First-principles data

- Sn₄Au₄Cu₃Ag in C2/m, no. 12: DFT (r2SCAN) heat of formation 0.0 eV per atom